At the HSE06 level, Al-site Fe in alpha-Al₂O₃ (charge -1, spin 2, about C1 symmetry, nucleus: Al with 6 O at 1.86 to 1.99 Å, 3.44 Å from the atom with the most spin) (remark: the isotropic part lacks core polarization) shows a ²⁷Al Fermi contact coupling A_iso of 1.65 MHz and a b(²⁷Al) = (A∥ − A_iso)/2 of 0.56 MHz.

According to r2SCAN on HSE06 geometries, a vacancy of Al next to interstitial H in wurtzite AlN [P63mc] (charge 0, spin 1, about Cs symmetry, nucleus: Al with 4 N at 1.87 to 1.89 Å, 1.89 Å from the atom with the most spin, mean of 2 alike) (remark: the isotropic part lacks core polarization) has a ²⁷Al Fermi contact coupling A_iso of -11.8 MHz and a b(²⁷Al) = (A∥ − A_iso)/2 of 0.69 MHz.